Calculated properties

ωB97M-V//ωB97X-D3(BJ) gives gaseous Zr(iPr)(OMe)3 (name: isopropyltrimethoxozirconium) (remark: the ion is at best metastable) a Zr(4d) character of the attached electron's orbital at the anion's equilibrium geometry of 60 %, a Zr(5s) character of the attached electron's orbital at the anion's equilibrium geometry of 26 %, an O(2p) character of the attached electron's orbital at the anion's equilibrium geometry of 4 %, a fraction of the relaxed anion's excess-electron orbital outside the occupied free-atom shells of 7 % and an RMS orbital radius of the additional electron in the relaxed negative ion of 2.1 angstrom.
PBE0-D3(BJ) gives the gas-phase reaction Ba(NEt2)2 → BaH(NEt2) + EtN=CHMe a modulus of the imaginary harmonic frequency of the transition structure of 125 cm⁻¹, a length of the C-H bond being cleaved at the first-order saddle point of 2.635 angstrom, a length of the Ba-N bond being cleaved at the first-order saddle point of 2.752 angstrom and a r‡(Ba···H), forming of 2.344 angstrom.
DFT (r2SCAN) gives a Ga atom (bonded to 4 O at 1.82 to 1.90 Å) in amorphous InGaZnO4 (cooled at 270 K/ps) (defect-free, quenched sample 3) (remark: such values missed their lab check; a learned potential made the glass; the sign means little, as η is near 1) a ⁷¹Ga quadrupolar coupling constant C_Q of 11.9 MHz and an EFG asymmetry parameter η of 0.99.
r2SCAN+rVV10 predicts that the etch step (*O)3SiF + HF(g) → (*O)2SiF2 + *OH (HF breaking the Si-O back bond, with a neighbouring group of the surface as the proton's relay) on a-SiO2 with 4.1 OH/nm² (initial bond lengths at one Si site: Si–F 1.59 Å, Si–O 1.60, 1.63, 1.63 Å, cell area 1.45 nm²) (remark: one patch of a glass that a learned potential made; one site of one small amorphous model; the reference surface relaxed to a lower form; the surface is metastable, as it has a lower form) has a zero-point energy contribution to the activation energy from the adsorbed state of 0.01 eV, a zero-point vibrational energy correction to the TS energy, with separated reactants as the zero of energy of 0.11 eV, a zero-point energy change upon adsorption prior to reaction of 0.1 eV and a ZPE(product) − ZPE(separated reactants) of 0.08 eV.
DFT (r2SCAN) predicts that an O atom (bonded to 2 In and 1 Ga; 3.07 Å from the defect) at interstitial H (charge -1; as H on metal; nearest metals In at 1.8 Å, Ga at 2.7 Å, In at 2.8 Å, Ga at 2.9 Å and Ga at 3.1 Å) in non-crystalline In-Ga oxide of metal composition In:Ga = 1:1 (remark: not checked against measurements; a learned potential made the glass; usually not the lowest form at this charge; without the cell's charged background, about 0.2 eV higher per unit of positive charge; with the core hole its sign may differ) has an initial-state O 1s core-level shift (CLS) from the mean O binding energy in the defect-free film of -0.84 eV and an initial-state contribution to the O 1s binding energy shift, referenced to the same atom with no defect present of -0.11 eV.
r2SCAN-D4/SMD//B3LYP-D4 gives the aqueous reaction HOOCCOOH + Hf(OH)3(OHf(OH)3) → Hf(OH)3(OC(O)(C(O)(OH))) + Hf(OH)4 (undissociated molecules at 1 mol/L in pure water, no explicit solvent) (remark: checked against only a few measurements) a reaction Gibbs energy ΔrG at 25 °C of -1.6 kJ mol⁻¹.
DD-RSH-CAM gives an interstitial Ti atom in zinc-blende gallium phosphide (space group F-43m, #216) a r_min(Ti–P), charge state q = +3 of 2.38 angstrom, a r_min(Ti–Ga), charge state q = +2 of 2.58 angstrom, a r_min(Ti–Ga), charge state q = +1 of 2.55 angstrom and a r_min(Ti–Ga), charge state q = 0 of 2.50 angstrom.
r2SCAN+rVV10//rev-vdW-DF2 predicts that the reaction Ta4Cl16F4(cr) = Ta4Cl16F4(g) (I-4 phase, molecular solid, 1 formula unit in each primitive cell) (remark: the same calculation in rev-vdW-DF2 missed its lab check on differences between like compounds) has a static sublimation energy without vibrational contributions of 148.0 kJ mol⁻¹ and a sublimation enthalpy ΔH_sub at 298 K of 143.0 kJ mol⁻¹.
B2GP-PLYP-D3(BJ)//ωB97X-D3(BJ) predicts that the gas-phase dissociative ionization e⁻ + NiCpH → NiH + Cp⁺ + 2 e⁻ (remark: not checked against measurements; spin-contaminated) has a thermodynamic threshold energy at 0 K of 11.32 eV.
rev-vdW-DF2//r2SCAN+rVV10 predicts that the reaction MoHOBr2* + H2 → MoH2Br2(OH)* on Si(100)-(2×1), with one H on each dimer atom, carrying the product of MoO2Br2 → MoOBr2(H)* + O* (with what it took from the surface in brackets) (1.18 nm² cell) (remark: not checked against measurements; a higher saddle may lie on the way) has a surface reaction barrier starting from the adsorbed state of 1.48 eV and a TS energy relative to separated reactants of 1.42 eV.
DFT (r2SCAN) gives an O vacancy with added F near the interface of amorphous Al2O3 on amorphous InGaZn4O7 (0.7 Å into the amorphous Al2O3 from interface 1) (remark: one site in one model; includes a wider rearrangement of the stack; a lower structure may be missing; not checked against measurements) an energy gain on capture of a free F atom (positive if bound), Fermi level at the a-InGaZn4O7 valence band maximum of 3.91 eV, an energy gain on capture of a free F atom (positive if bound), Fermi level at the centre of the a-InGaZn4O7 gap of 4.57 eV and an Eb(F) at EF = EC of a-InGaZn4O7 (vs. free F atom, Eb > 0 means bound) of 5.23 eV.
rev-vdW-DF2 predicts that a 1,5-cyclooctadiene (cod) adlayer on Rh(211) (1.78 nm² cell, cod: 1,5-cyclooctadiene) (remark: not checked against measurements) has an average chemisorption or physisorption energy per adsorbate at 0.6 per nm², negative if bound of -2.71 eV, an average chemisorption or physisorption energy per adsorbate at 1.1 per nm², negative if bound of -2.69 eV, an average chemisorption or physisorption energy per adsorbate at 1.7 per nm², negative if bound of -2.51 eV, an average chemisorption or physisorption energy per adsorbate at 2.2 per nm², negative if bound of -2.40 eV and an average chemisorption or physisorption energy per adsorbate at 2.8 per nm², negative if bound of -2.02 eV.